Computed values

SnSi2CGe2 [No. 44], (010) slab, 7.7 Å film | DFT (PBE) | density of states within about 0.2 eV of the Fermi level 0.402 states/eV per atom
ordered Ta0.25Nb0.75Co2 [No. 115], Hf on the Nb site (next to 12 Co and 4 Nb), 1 in 6 | PW91 | density of states within about 0.4 eV of the Fermi level 1.392 states/eV per atom
ordered Sn0.5Ge0.5 [No. 69], (100) slab, 5.5 Å film | r²SCAN+SOC (remark: doubtful: it includes the strain energy of another functional's geometry) | surface energy 0.46 J/m2
Bi2O2Se [No. 139], (101) slab, 7.4 Å film | DFT-LDA | electron affinity 3.36 eV
Heusler Co2MnGa, (110) slab, 8.0 Å film | DFT (r2SCAN) | density of states within about 0.2 eV of the Fermi level 0.766 states/eV per atom | spin polarisation near the Fermi level -27.63 % | largest spin moment on one atom 3.466 μB
indium copper oxide InCu3O2 [No. 166], Hg on the In site, 1 in 4 | DFT (PBEsol) | substitution energy 0.38 eV
Ga3AsP2O12 [No. 5] | DFT (PBEsol) | transverse speed of sound in a polycrystal 2.566 km/s | elastic Debye temperature 357.3 K
Li3Al2GaO6 [C2/m], (010) surface, 4.3 Å film | DFT (r2SCAN) | ionization energy 5.66 eV